Within r²SCAN+rVV10 shifted to the HSE06 gap, orthorhombic Ca2MgBi2 (Cmc2_1) is found to have a refractive index at long wavelengths of 3.36, an electronic permittivity of 11.3, a refractive index at 589 nm of 4.40, a birefringence at long wavelengths of 0.089, a birefringence at 589 nm of 0.495 and an onset of direct absorption at 1 per μm of 1.31 eV.
Within r²SCAN shifted to the HSE06 gap, orthorhombic ErPS (Pnma) is found to have a refractive index at long wavelengths of 3.31, an electronic permittivity of 11.0, a refractive index at 589 nm of 3.74, a birefringence at long wavelengths of 0.488, a birefringence at 589 nm of 0.860 and an onset of direct absorption at 1 per μm of 0.70 eV.
Within r²SCAN shifted to the HSE06 gap, monoclinic InF2 (C2/m) is found to have a refractive index at long wavelengths of 1.81, an electronic permittivity of 3.27, a refractive index at 589 nm of 1.87, a birefringence at long wavelengths of 0.204, a birefringence at 589 nm of 0.272 and a Abbe number of 17.
skutterudite IrSb3 was studied in r²SCAN shifted to the HSE06 gap, where its refractive index at long wavelengths equals 4.19, its electronic permittivity equals 17.5, its refractive index at 589 nm equals 5.36, its onset of direct absorption at 1 per μm equals 0.78 eV, its calculated onset above band gap equals 0.10 eV and its onset of direct absorption at 10 per μm equals 1.92 eV.
Within r²SCAN+rVV10 shifted to the HSE06 gap, orthorhombic Fr2KH3 (Immm) is found to have a refractive index at long wavelengths of 1.76, an electronic permittivity of 3.10, a refractive index at 589 nm of 1.83, a birefringence at long wavelengths of 0.012, a birefringence at 589 nm of 0.016 and a Abbe number of 12.
hexagonal KAgSO4 (P6_3) was studied in r²SCAN shifted to the HSE06 gap, where its refractive index at long wavelengths equals 1.60, its electronic permittivity equals 2.56, its refractive index at 589 nm equals 1.61, its birefringence at long wavelengths equals 0.011, its birefringence at 589 nm equals 0.012 and its Abbe number equals 60.
Within r²SCAN shifted to the HSE06 gap, monoclinic Sr(BF4)F (C2/c) is found to have a refractive index at long wavelengths of 1.30, an electronic permittivity of 1.70, a refractive index at 589 nm of 1.31, a birefringence at long wavelengths of 0.022, a birefringence at 589 nm of 0.023 and a Abbe number of 120.
Within r²SCAN+U+rVV10 shifted to the HSE06 gap, tetragonal FePdBr4 (I-4) is found to have a refractive index at long wavelengths of 2.20, an electronic permittivity of 4.85, a refractive index at 589 nm of 2.46, a birefringence at long wavelengths of 0.400, a birefringence at 589 nm of 0.624 and an onset of direct absorption at 1 per μm of 2.46 eV.
monoclinic CsCeReN4 (P2_1/m) was studied in r²SCAN shifted to the HSE06 gap, where its refractive index at long wavelengths equals 2.39, its electronic permittivity equals 5.73, its refractive index at 589 nm equals 2.74, its birefringence at long wavelengths equals 0.452, its birefringence at 589 nm equals 0.765 and its onset of direct absorption at 1 per μm equals 2.46 eV.
cubic BaLaFeTiO6 (F-43m) was studied in r²SCAN+U shifted to the HSE06 gap, where its refractive index at long wavelengths equals 2.27, its electronic permittivity equals 5.13, its refractive index at 589 nm equals 2.35, its Abbe number equals 19, its onset of direct absorption at 1 per μm equals 3.44 eV and its calculated onset above band gap equals 0.09 eV.
Within r²SCAN+U shifted to the HSE06 gap, Cs2Fe(CO3)2 (C2/m) is found to have a refractive index at long wavelengths of 1.70, an electronic permittivity of 2.90, a refractive index at 589 nm of 1.72, a birefringence at long wavelengths of 0.149, a birefringence at 589 nm of 0.160 and a Abbe number of 47.
Within r²SCAN+rVV10 shifted to the HSE06 gap, cubic Rb2PbMgCl6 (Fm-3m) is found to have a refractive index at long wavelengths of 1.76, an electronic permittivity of 3.11, a refractive index at 589 nm of 1.80, a Abbe number of 29, an onset of direct absorption at 1 per μm of 5.13 eV and a calculated onset above band gap of 0.34 eV.